First-principles data

Crystal  Symmetry  Method  Vacuum-level shift from one side of a freestanding layer to the other [eV]
Ge4Te3Se  P-1  r²SCAN+D4  0.02
molybdenum sulfide selenide  P-3m1  r²SCAN+D4  0.75
AlAsO3  R-3  r²SCAN+D4  0.00
As2Te2S  R-3m  r²SCAN+rVV10  0.00